Computed values

Crystal, Space group, Case, Method, Remark, Maximum site-projected spin moment [Bohr magnetons]
ilmenite-type ZnTiO3, R-3, "Re_Ti, site fraction 1/8", r²SCAN, "doubtful: differences from other cells or methods may come from unequal k-meshes, smearings or other settings", 1.608
CrAsTe, P213, -, r²SCAN, -, 3.129
inverse Heusler Mn2CoGe, F-43m, -, r²SCAN, -, 3.832
monoclinic GdCuS2(110) surface, P21/c, 9.3 Å thick layer, GGA-PBEsol, -, 6.914
monoclinic YNiF5, C2/c, -, r2SCAN+rVV10, not the ground state, 1.764
MgMoF6, C2/m, -, EV93, -, 1.760
trigonal TiMnTe4, P-3m1, -, HSEsol, -, 3.947
tetragonal HfSiO4, I41/amd, "W_Si, site fraction 1/8", GGA-PBEsol, doubtful: two programs disagree under PBEsol, 0.766